Simulation summary

TiNb5 in Cmmm, at 5 GPa | SevenNet-l3i5 (machine-learned potential) | wavenumber of the lowest-lying optical phonon at the Brillouin zone centre (negative if imaginary) 89.20 1/cm
MgZnCdSeTe2 in C2 | MVS | hole conductivity effective mass (directional harmonic mean) 0.416 m_0